Calculated properties

Calculations on a random mixed crystal of Sn$_x$Sr$_{1-x}$Te (x = 0.257) (space group Fm$\bar{3}$m) with r2SCAN+rVV10 yield a ⟨d$_{NN}$(Sn–Te)⟩ of 3.25 Å and a ⟨d$_{NN}$(Sr–Te)⟩ of 3.32 Å. Calculations on Sn3(P2O7)2 (space group P-1) with r2SCAN+rVV10 yield a ΔE$_{hull}$ of 47 meV atom⁻¹, a cohesive energy per atom of 5.21 eV atom⁻¹, a theoretical density of 3.68 g/cc and a ΔH$_f$ (incl. SOC) of -2.132 eV atom⁻¹. With DD-RSH-CAM, we obtain for F vacancy in elpasolite Cs2NaScF6 (space group Fm-3m) a charge-state transition level (1+/0) referenced to the VBM of 9.62 eV, a charge-state transition level (1+/0) under the CBM of 3.65 eV, a charge-state transition level (0/1-) referenced to the VBM of 11.54 eV and a charge-state transition level (0/1-) under the CBM of 1.73 eV. With r2SCAN meta-GGA, we obtain for O$_\text{C}$–Mg$_\text{C}$ in carbon (space group Fd$\bar{3}$m) a minimum computed energy of the pair at 2.52 Å relative to the pair at its shortest separation (total charge 0) of 4.40 eV, a minimum computed energy of the pair at 2.95 Å relative to the pair at its shortest separation (total charge 0) of 4.30 eV and a minimum computed energy of the pair at 3.56 Å relative to the pair at its shortest separation (total charge 0) of 5.13 eV. With r2SCAN+rVV10 with HSE06 band edges, we obtain for Eu$_\text{Mg}$ in chalcopyrite MgGeSb$_2$ a charge-state transition level (1+/0) referenced to the VBM of 0.06 eV and a charge-state transition level (1+/0) under the CBM of 0.93 eV. Calculations on S$_\text{O}$–C$_\text{O}$ in α-quartz silicon(IV) oxide with r2SCAN meta-GGA (remark: the host may rearrange around C_O–S_O(+2)) yield a charge-state transition level (2+/1+) referenced to the VBM of 0.93 eV. With r2SCAN+rVV10 with HSE06 band edges, we obtain for Br$_\text{Se}$ in rhombohedral bismuth triselenide (growth environment most conducive to this defect, lattice site 6c (0, 0, 0.21)) (remark: further charges may be stable) an energy of formation for net charge +1 with the electron chemical potential at the VBM of -0.49 eV and an energy of formation for net charge 0 with the electron chemical potential at the VBM of 0.33 eV. Calculations on a (1$\bar{3}$2) slab of Zr$_3$Lu$_4$O$_{12}$ (space group P1) (top layer Lu$_4$Zr$_3$O$_{11}$, then O, from the bulk band edges) with r2SCAN meta-GGA yield an E$_{vac}$ − E$_{CBM}$ of 1.11 eV. With r2SCAN meta-GGA, we obtain for a (110) slab of NbLi$_4$O$_4$ (space group I4/m) (top layer Li, then O) a surface formation energy of 1.40 J/m^2. Calculations on Mg$_\text{Al}$ in ordered AgGa$_{0.5}$Al$_{0.5}$S$_2$ (space group I$\bar{4}$) with HSE06 hybrid DFT (remark: further charges may be stable) yield a charge-state transition level (0/1-) referenced to the VBM of 0.39 eV and a charge-state transition level (0/1-) under the CBM of 2.32 eV. With r2SCAN with HSE06 band edges, we obtain for P$_\text{S}$ in calcium thiocyanate (space group C2/c) a charge-state transition level (2+/1+) referenced to the VBM of 0.36 eV, a charge-state transition level (2+/1+) under the CBM of 4.24 eV, a charge-state transition level (1+/0) referenced to the VBM of 1.10 eV, a charge-state transition level (1+/0) under the CBM of 3.50 eV, a charge-state transition level (0/1-) referenced to the VBM of 2.16 eV and a charge-state transition level (0/1-) under the CBM of 2.44 eV. Calculations on a (001) slab of Cu$_3$AsSe$_3$S (space group Cm) (top layer CuAs, then SeS and, on the other side, top layer 2 Se, then 2 Cu) with r2SCAN meta-GGA yield a γ$_{avg}$ of 0.47 J/m^2 and a mean tensile surface stress averaged over in-plane directions of 0.9 N/m. Calculations on O$_\text{i}$ in orthorhombic perovskite bismuth indate (space group Pna2$_1$) with r2SCAN with HSE06 band edges yield a number of unpaired electrons (q = +4) of 0.00, a number of unpaired electrons (q = +2) of 0.00, a number of unpaired electrons (q = +1) of 1, a number of unpaired electrons (q = 0) of 0.00 and a number of unpaired electrons (q = -2) of 0.00. With r2SCAN meta-GGA, we obtain for Sn$_\text{Ga}$–C$_\text{Ga}$ in α-gallium mononitride a minimum computed energy of the pair at 4.5 Å relative to the pair at its shortest separation (total charge +2) of -0.03 eV. With HSE06 hybrid DFT, we obtain for a random mixed crystal of Ge$_x$Si$_{1-x}$O$_2$ (x = 0.929) (space group P4$_2$/mnm) a computed bandgap energy of 3.92 eV. With r2SCAN meta-GGA, we obtain for a (101) slab of GaHf$_2$ (space group I4/mcm) (top layer Hf, then Ga) an average surface stress (f$_{xx}$ + f$_{yy}$)/2 (positive in tension) of 2.2 N/m. Calculations on a (110) slab of SnMgCu$_2$Te$_4$ (space group I$\bar{4}$) (top layer a half-occupied layer of Te, then Te and CuSn) with r2SCAN+rVV10 yield a work function φ of 5.03 eV. With r2SCAN+rVV10, we obtain for a (100) slab of Ge$_4$SiS$_6$ (space group Cc) (top layer GeS, then S, from the bulk band edges) an E$_{vac}$ − E$_{CBM}$ of 3.90 eV. Calculations on a random mixed crystal of Bi$_2$Te$_{1.467}$Se$_{1.533}$ (space group R$\bar{3}$m) with r2SCAN+rVV10 yield a V/N of 32.1 A^3/atom. With r2SCAN meta-GGA, we obtain for the (001) surface of MnCo2Al3 (space group P4/mmm) (ending in Al over Co and, on the other side, ending in Mn over Al) a γ$_{avg}$ of 1.85 J/m^2 and a mean tensile surface stress averaged over in-plane directions of 1.4 N/m. Calculations on a (001) slab of arsenopyrite-type RuAsS (top layer As, then S, from the bulk band edges) with HSE06 hybrid DFT yield an ionization potential of 5.76 eV. With PBE0, we obtain for N$_\text{O}$–In$_\text{Sn}$ in rutile tin(IV) oxide (remark: at or just beyond a band edge in HSE06) a charge-state transition level (1-/2-) referenced to the VBM of 3.55 eV and a charge-state transition level (1-/2-) under the CBM of 0.01 eV. Calculations on a (11$\bar{2}$0) slab of Al$_3$PtSc$_3$Ge$_2$ (space group P$\bar{6}$2m) (top layer Al, then 2 Sc) with r2SCAN meta-GGA yield a work function φ of 3.17 eV. Calculations on a (110) slab of full-Heusler AlNbFe$_2$ (space group Fm$\bar{3}$m) (top layer AlNbFe2, then AlNbFe2, from the bulk band edges) with r2SCAN meta-GGA yield an ionization potential of 4.62 eV.